| Crystal | Symmetry | Case | Method | Remark | ΔEf [eV] |
|---|---|---|---|---|---|
| hexagonal CdTe | - | neutral point defect H_i, in the tellurium-rich limit, using a cell of 36 atoms | TPSS | doubtful: it includes the strain energy of another functional's geometry | 1.9 |
| Ta5Nb3C4 | Cm | neutral Nb vacancy (site 1 of 3), 36-atom cell, from the pure elements | r²SCAN | - | 5.0 |
| BaSrZn2 | R3m | neutral Zn vacancy (site 2 of 2), 28-atom cell, from the pure elements | r2SCAN+SOC | - | 0.8 |
| Cd2SeTe | Pmm2, #25 | neutral point defect V_Cd (site 1 of 6), 24-atom host supercell, chemical potentials taken from the elemental phases | GGA-PBEsol | - | 3.2 |
| Al3NP2 | P3m1, #156 | neutral point defect V_N (4-fold site), 36-atom host supercell, chemical potentials taken from the elemental phases | GGA-PBEsol | doubtful | 3.1 |
| NbLaBa2O6 | P21/c, #14 | neutral point defect V_Ba, 40-atom host supercell, chemical potentials taken from the elemental phases | SevenNet-l3i5 (machine-learned potential) | - | 6.9 |
| FePt3Ni12 | I4/mmm | neutral Pt vacancy (site 2 of 2), 32-atom cell, from the pure elements | r²SCAN | - | 2.1 |
| IrY6O12 | R-3, #148 | neutral point defect V_O (next to 4 Y), 38-atom host supercell, chemical potentials taken from the elemental phases | r²SCAN | - | 2.6 |